Simulation summary

At the optB88-vdW//rev-vdW-DF2 level, RuF5 adsorbed on the Ru(0001) surface precovered with 23.6 × 10^14 B atoms/cm² (A = 1.02 nm²) (remark: the same calculation in rev-vdW-DF2 missed its lab check on clean surfaces; the surface itself rearranges; the layer rearranges into a higher form than its reference, and a lower one may exist; an adsorbed state may be short-lived; it may split as it lands; the layer has a lower arrangement that the search missed; the search may have missed a lower arrangement of the layer) shows an adsorption energy (negative values indicate binding) of -5.47 eV and an adsorption energy relative to that on the clean surface (positive = destabilized) of -0.96 eV. According to optB88-vdW//rev-vdW-DF2, Mo(C6H6)2 adsorbed on Si-terminated tetragonal MoSi2(112) precovered with 19.4 Mo per nm² (1.65 nm² cell) (remark: the same calculation in rev-vdW-DF2 missed its lab check on clean surfaces; the surface itself rearranges; an adsorbed state may be short-lived) has an adsorption energy (negative values indicate binding) of -6.34 eV. According to r²SCAN+rVV10//rev-vdW-DF2, HCHO on CH2CHCH2/Ir(111) at a precoverage of 2.9 CH2CHCH2/nm² (A = 1.03 nm²) (remark: the same calculation in rev-vdW-DF2 missed its lab check on clean surfaces) has an adsorption energy (negative values indicate binding) of -1.30 eV. According to optB88-vdW//rev-vdW-DF2, CuI(ads) on θ-CuAl2(001) (Al-term., 6.8 CH3/nm² preadsorbed) (A = 1.46 nm²) (remark: the same calculation in rev-vdW-DF2 missed its lab check on clean surfaces; the surface itself rearranges; the layer rearranges into a higher form than its reference, and a lower one may exist) has an adsorption energy (negative values indicate binding) of -2.86 eV and an adsorption energy relative to that on the clean surface (positive = destabilized) of 0.32 eV. At the RPBE-D3//r²SCAN+rVV10 level, iPrOH adsorbed on hydroxylated wurtzite ZnO(0001), with 5.6 bridging OH per nm² (molecular adsorbate, areal density 0.92 nm⁻²) (remark: not checked against measurements; the slab has an unscreened polarization field; at best metastable, as a reacted form is lower in r2SCAN+rVV10; a bond of the surface opens) shows an E_ads (negative for stable adsorption) of -1.18 eV. According to rev-vdW-DF2, (CH3)3CNH2 on Mo(110) in the presence of preadsorbed Cp (2.3 × 10¹⁴ cm⁻²) (A = 1.75 nm²) (remark: this method missed its lab check on clean surfaces) has an adsorption energy (negative values indicate binding) of -1.05 eV. At the optB88-vdW//rev-vdW-DF2 level, Al(CH3)2Cl on Al-terminated Al3Ti(110) with 17.9 Ti atoms per nm² preadsorbed (A = 1.4 nm²) (remark: the same calculation in rev-vdW-DF2 missed its lab check on clean surfaces; the program warned about an electronic state; an adsorbate has partly split; an adsorbed state may be short-lived; it may split as it lands) shows an adsorption energy (negative values indicate binding) of -3.70 eV. At the r²SCAN+rVV10//rev-vdW-DF2 level, NiCl2_ad on the NiSi(111) facet terminated by both Ni and Si and already bearing Cl adatoms at an areal density of 6.9 nm⁻² (A = 1.16 nm²) (remark: the same calculation in rev-vdW-DF2 missed its lab check on clean surfaces; the layer rearranges into a higher form than its reference, and a lower one may exist) shows an adsorption energy (negative values indicate binding) of -2.32 eV. At the optB88-vdW//rev-vdW-DF2 level, I atom adsorbed on Rh(111) precovered with 1.9 methylcyclopentadienyl (MeCp) groups per nm² (A = 1.57 nm²) (remark: the same calculation in rev-vdW-DF2 missed its lab check on clean surfaces) shows an adsorption energy (negative values indicate binding) of -3.31 eV. According to RPBE-D3//r²SCAN+rVV10, Ta(NtBu)(NEt2)3 adsorbed on bare bixbyite In2O3(111) (molecular adsorbate, areal density 0.56 nm⁻²) (remark: not checked against measurements) has an E_ads (negative for stable adsorption) of -1.74 eV. At the HSE06-D3//r²SCAN+rVV10 level, iPrOH adsorbed on aminated monoclinic HfO2(001), with 3.8 bridging NH2 and 3.8 bridging OH per nm² (molecular adsorbate, areal density 0.95 nm⁻²) (remark: not checked against measurements; the surface is metastable, as it has a lower form) shows an E_ads (negative for stable adsorption) of -1.10 eV. At the rev-vdW-DF2 level, Al(N(CH3)2)2Cl adsorbed on Al/Cu-terminated η2-CuAl(001) (axes b < c < a) (remark: this method missed its lab check) shows an adsorption energy (negative values indicate binding) of -3.23 eV and a formation energy E_f with respect to solid aluminum and gaseous CH4, NH3, HCl and H2 of -1.05 eV.